DFT results

compound & case & functional & remark & height of F above the clean surface's top atoms [Å] & distance from F to the nearest Cu [Å] & distance from F to the nearest F [Å] & distance from F to the nearest other F of the layer [Å] & Bader charge of F [e] \\
\hline
subsurface F_i in Cu(111) & the most weakly bound atom of an adsorbed layer of 5.9 F atoms/nm² (3 per cell), with the others left on the surface, most stable site up to 2.15 Å deep & rev-vdW-DF2 & a host atom moved far off its site; metastable, as a structure with another adatom moved lies lower & -0.64 & 2.06 & 2.47 & 2.47 & -0.74 \\